{"formula": "Mo", "sg": "No. 229", "case": "unsupported (111) film with a thickness of 0.73 nm, made, slab of 8 atomic layers, ordered Cl adlayer (5.8 atoms/nm²) on the top surface, 300 K, transport along [10-1], projected onto atomic spheres", "xc": "DFT-r2SCAN", "relative contribution of adsorbed chlorine to the ballistic conductance [%]": 0.4, "G_layer/G_total (ballistic, layer 1 from the top) [%]": 12.9, "G_layer/G_total (ballistic, layer 2 from the top) [%]": 5.9, "G_layer/G_total (ballistic, layer 3 from the top) [%]": 13.2, "G_layer/G_total (ballistic, layer 4 from the top) [%]": 5.1, "G_layer/G_total (ballistic, layer 5 from the top) [%]": 10.2}